DFT results

Mn3N, (11-20) film, about 8 Å thick, with Re for the outermost Mn by PBEsol+DMFT → maximum PM-phase persistent d-shell moment 0.315 μB, largest unscreened (instantaneous) d-shell local moment 2.074 μB, quasiparticle mass enhancement 1/Z 1.273